PBEsol on HSE06 geometries run on baddeleyite-type HfO₂, As replacing O, charge 0, spin 1/2, on the O site with 3 Hf at a mean 2.08 Å, about C1 symmetry, nucleus: Hf with 6 O at 2.06 to 2.28 Å and 1 As at 2.50 Å, 2.5 Å from the atom with the most spin (remark: this charge is never the stable one; the isotropic part lacks core polarization) finished: ¹⁷⁷Hf isotropic hyperfine parameter a_iso = 81.9 MHz, ¹⁷⁷Hf dipolar HFC A_dip (A∥ = A_iso + 2A_dip) = 8.27 MHz
scalar-relativistic LDA run on sodium–iridium neutral-atom pair in isolation, collision: head-on, energy: CM frame, electronic state: lowest found (remark: not checked against measurements) finished: minimum internuclear distance at a collision energy of 300 eV = 0.755 Å, minimum internuclear distance at a collision energy of 1000 eV = 0.534 Å, minimum internuclear distance at a collision energy of 3000 eV = 0.368 Å